crystal  space group  case  functional  remark  isotropic hyperfine parameter a for ²⁷Al [MHz]  ²⁷Al anisotropic hyperfine constant b (A∥ = a + 2b) [MHz]
alpha-Al2O3  R-3c  Si on Al's site, charge 0, spin 1/2, about C3 symmetry, nucleus: Al with 6 O at 1.92 Å, 2.81 Å from the atom with the most spin  DD-PBE0 on HSE06 geometries  this charge is never the stable one; the isotropic part lacks core polarization  -10.0  0.82
2H-aluminium nitride  -  H in an interstitial position, charge 0, spin 1/2, about C3v symmetry, nucleus: Al with 4 N at 1.88 to 1.90 Å, 3.96 Å from the atom with the most spin, mean of 3 alike  PBEsol on HSE06 geometries  this charge is never the stable one; the isotropic part lacks core polarization  31.5  2.82